Calculated properties

lead diselenide (PbSe₂) (No. 140), +1.5% uniaxial strain along [100], other dimensions held; GFN1-xTB (tight binding); lowest zone-center optical phonon frequency (negative if imaginary) 40.77 1/cm
BaO₉Sr₂Y₄ (No. 146); SevenNet-l3i5 (machine-learned potential); K_0 106 GPa
Au₄BrClK₄Rb₂ (No. 119); PET-OMat-S (machine-learned potential); volume per atom 33.4 Å³/atom
AlGa₄P₅ (No. 82); HISS; lowest zone-center optical phonon frequency (negative if imaginary) 127.5 1/cm
Al₂AsGa₃Sb₄ (No. 44); LDA; calculated energy band gap 0.18 eV
Li3Ru (P63/mmc); LDA; total magnetic moment per atom 0.00 μB per atom
Rb2LiIrBr6 (P-3m1); PBEsol; Hill shear modulus 4.67 GPa; Hill Young's modulus E_H 12.34 GPa; elastic stiffness constant C11 27.09 GPa; elastic stiffness constant C12 8.64 GPa; elastic stiffness constant C13 3.32 GPa
LiNbPtCd (F-43m); r2SCAN; hole eff. mass (directional harmonic avg.) 0.266 mₑ